r²SCAN run on NaCl-type zirconium monosulfide (remark: doubtful) finished: density of states within about 0.2 eV of the Fermi level = 0.645 states/eV per atom
DFT-LDA run on PbSiGe2 (P-4m2) (remark: doubtful) finished: density of states within about 0.2 eV of the Fermi level = 0.097 states/eV per atom
AM05 run on CrCuAs (P-62m) (remark: not the ground state) finished: density of states within about 0.2 eV of the Fermi level = 0.501 states/eV per atom, spin polarisation near the Fermi level = 34.70 %, largest spin moment on one atom = 3.503 μB
DFT-LDA run on orthorhombic Fe2Co (Fmmm), +1.5% biaxial strain in the (010) plane, other dimensions held finished: density of states within about 0.2 eV of the Fermi level = 0.635 states/eV per atom, mean Fermi velocity = 4.142 10⁵ m/s, spin polarisation near the Fermi level = -46.55 %, largest spin moment on one atom = 2.589 μB
LAK run on B82 Ni2In, at 16 GPa (remark: doubtful: the average over energy may be far from the value at the Fermi level itself, and can even change the other way) finished: density of states within about 0.2 eV of the Fermi level = 0.548 states/eV per atom
r²SCAN run on cubic Li3Zn (Fm-3m) finished: density of states within about 0.2 eV of the Fermi level = 0.418 states/eV per atom, mean Fermi velocity = 8.085 10⁵ m/s
GGA-PBE run on orthorhombic ordered Ta0.5Nb0.5P (Pmm2), -1% uniaxial strain along [100] finished: density of states within about 0.2 eV of the Fermi level = 0.170 states/eV per atom
DFT-LDA run on tetragonal Ag3In4 (I4/mmm), -1.5% biaxial strain in the (001) plane finished: density of states within about 0.2 eV of the Fermi level = 0.319 states/eV per atom, energy relative to the unstrained cell = 2.617 meV/atom, mean in-plane stress, positive in tension = -1.488 GPa